Simulation summary

[r2SCAN + defect scattering theory] Hf2Si (I4/mcm) (remark: not checked against measurements): ρ0 per at.% excess Hf (dilute limit, Si vacancies) = 35.0 micro-ohm cm, residual resistivity per at.% excess Si in the dilute limit, with Si_Hf antisite defects = 28.6 micro-ohm cm
[transition-state theory on rev-vdW-DF2//r2SCAN+rVV10] amorphous SiO2 with 4.1 OH per nm², reaction Mo(CO)6 → Mo(CO)5* + CO at a full inhibitor layer of butyl(dimethylamino)dimethylsilane (bound by SiMe2(nBu)(NMe2) + H* → SiC6H15* + C2H7N; 2.1 per nm²), 1.45 nm² cell, gas at 10 Pa (remark: not checked against measurements; one patch of a glass that a learned potential made; the slab has a lower form; with estimated vibrations): Arrhenius activation energy Ea with the adsorbed state as initial state, T = 250 °C = 1.76 eV, base-10 logarithm of the unimolecular rate constant from the adsorbed state in s⁻¹ at 250 °C = -4.9, log10(k_−1/s⁻¹) for the reverse step at 250 °C = 8.5, log10 of the reactive sticking coefficient at 250 °C = -18.7